Computed values

Q: What does r2SCAN give for Au4InSb (P2/c)?
A: The density of states at the Fermi level is 0.34 per eV per atom.

Task: estimate the r2SCAN result for orthorhombic Hf-Ni-Ir compound HfNiIr (Cmcm).
Answer: density of states at the Fermi level 0.56 per eV per atom

Q: What does r2SCAN give for rhombohedral W-Mo compound W2Mo5 (R-3m)?
A: The density of states at the Fermi level is 0.50 per eV per atom.

Task: estimate the r2SCAN result for orthorhombic Pd2BiSb (palladium bismuth antimonide) (Pbcm).
Answer: density of states at the Fermi level 0.43 per eV per atom